Simulation summary

Within DFT (r2SCAN), InAlSiO₄ (#33) is found to have a cohesion energy of 5.81 eV/atom.